DFT results

RbAgInF6 in C2 by PET-MAD-S 1.6 (machine-learned potential) -> atomic volume 19.5 Å³ per atom
Ba2BiNbO6 in R-3, +1% biaxial strain in the (0001) plane by r²SCAN -> atomic volume 15.9 Å³ per atom
CaPdO3 in #12 by r²SCAN (remark: doubtful) -> harmonic mean of the directional hole effective masses 2.428 m_0
CdO in Fm-3m, +2.4% biaxial strain in the (001) plane by HISS -> total energy per atom referenced to zero strain 8.729 meV per atom, average in-plane normal stress (+ tensile, − compressive) 4.261 GPa
MgAl2SnO6 in R3 by MACE-MPA-0 (machine-learned potential) (remark: without LO-TO splitting) -> highest-frequency Γ mode without LO–TO splitting 674 cm⁻¹
LiZrSe2 in #164, -0.75% [0001] uniaxial strain by TM -> atomic volume 19.4 Å³ per atom
Pb5S2Se2Te in #160, +2% [0001] uniaxial strain by r²SCAN -> atomic volume 29.5 Å³ per atom
Y2NBr3 in #12 by PET-OMAD-S (machine-learned potential) -> bulk elastic modulus 17 GPa
TiTaCr4 in #216, biaxially strained by +2% in the (110) plane, cell otherwise fixed by HSE06 -> calculated energy band gap 0.00 eV
PbCdSnS3 in #156, -1.5% biaxial strain parallel to (0001) by PBEsol -> total energy per atom referenced to zero strain 3.083 meV per atom, average in-plane normal stress (+ tensile, − compressive) -1.446 GPa
double perovskite Ba2YSbO6 in Fm-3m by HSE06 -> atomic volume 14.9 Å³ per atom
Rb2Ga2SiGe in P-6m2, +3% biaxial strain in the (0001) plane by BEEF-vdW -> calculated energy band gap 0.00 eV
In4GeSb2Te in #121 by LC-ωPBE -> calculated smallest direct gap 4.242 eV
As3AlN3Sb in #8 by PET-MAD-S 1.6 (machine-learned potential) -> atomic volume 17.4 Å³ per atom
SrCdNBr in #166 by WC -> calculated smallest direct gap 0.949 eV
Zr2AuCu in #65 by rev-vdW-DF2 (remark: doubtful: it includes the strain energy of another functional's geometry) -> heat of formation -0.32 eV/atom
Ca3SbBrCl2 in #123 by r²SCAN -> harmonic mean of the directional hole effective masses 0.392 m_0, maximum phonon frequency at Γ (simulation cell) 264.3 cm⁻¹, E_mix (ref. Ca3SbBr3 and Ca3SbCl3, both Pm-3m) 2.479 meV per atom
NbV2Si in #40 by MS-PBEl -> mean density of states in a window of roughly ±0.2 eV centred on EF 1.261 states/eV per atom
CaZrIr2Al in I-4m2 by HSE12s -> mean density of states in a window of roughly ±0.2 eV centred on EF 0.382 states/eV per atom, G_Hill 33.82 GPa, Hill-averaged Young's modulus 93.33 GPa, single-crystal elastic constant C11 150.8 GPa, single-crystal elastic constant C12 112.4 GPa, single-crystal elastic constant C13 108.6 GPa
Bi2As3P3S12 in Pm by r2SCAN+D3(BJ) -> atomic volume 22.3 Å³ per atom
FeCo5 in #189 by PBEsol+SOC -> mean density of states in a window of roughly ±0.4 eV centred on EF 1.303 states/eV per atom, max. atomic spin moment ms 2.358 μB, largest orbital moment magnitude on any atom 0.081 μB, mixing energy relative to Co and Fe in the P63/mmc structure 34.64 meV per atom
VMoPt4 in Pmmm by PET-MAD-S 1.6 (machine-learned potential) -> heat of formation -0.48 eV/atom
Au2AlBSe4 in #82 by PBEsol+D3(BJ) -> calculated energy band gap 0.22 eV
Au4SbPBi2 in #82 by PBEsol -> atomic volume 24.7 Å³ per atom